DFT results

When a silver substitutional on platinum in Pd₃PtP (space group C2/m, no. 12) (1 out of 6) is calculated with r2SCAN+SOC (remark: doubtful: it includes the strain energy of another functional's geometry), the ΔE_sub is 0.55 eV.